- NaNi4O4F (space group I4/mmm, no. 139): r2SCAN+rVV10 highest magnetic moment on any atom 1.57 μ_B, saturation magnetisation μ_0M_s 0.00 T, energy gain of the FM state over the most stable alternative spin configuration -147 meV per magnetic atom
- CuFeCl6 (copper iron chloride) (space group R3, no. 146): r2SCAN+rVV10 highest magnetic moment on any atom 3.95 μ_B, saturation magnetisation μ_0M_s 0.00 T, energy gain of the FM state over the most stable alternative spin configuration -5 meV per magnetic atom
- PbPdF6 (lead palladium fluoride) (space group R-3, no. 148): HSE highest magnetic moment on any atom 1.47 μ_B, saturation magnetisation μ_0M_s 0.00 T, energy gain of the FM state over the most stable alternative spin configuration -15 meV per magnetic atom
- LaGdCuO4 (space group I4mm): r²SCAN highest magnetic moment on any atom 6.85 μ_B, saturation magnetisation μ_0M_s 0.00 T, energy gain of the FM state over the most stable alternative spin configuration -45 meV per magnetic atom
- CuFeF6 (space group P2/c): r²SCAN highest magnetic moment on any atom 3.86 μ_B, saturation magnetisation μ_0M_s 0.00 T, energy gain of the FM state over the most stable alternative spin configuration -58 meV per magnetic atom
- Hf2FeBe intermetallic (space group Fm-3m, no. 225): r²SCAN highest magnetic moment on any atom 1.46 μ_B, saturation magnetisation μ_0M_s 0.08 T, unsigned degree of spin polarisation at E_F 32 %, energy gain of the FM state over the most stable alternative spin configuration 97 meV per magnetic atom
- Fe2Cr3O12 (space group Pbcn): r2SCAN+U highest magnetic moment on any atom 3.98 μ_B, saturation magnetisation μ_0M_s 0.00 T, energy gain of the FM state over the most stable alternative spin configuration -7 meV per magnetic atom
- La4CuO7 (lanthanum copper oxide) (space group C2/m, no. 12): r²SCAN highest magnetic moment on any atom 0.45 μ_B, saturation magnetisation μ_0M_s 0.00 T, energy gain of the FM state over the most stable alternative spin configuration -64 meV per magnetic atom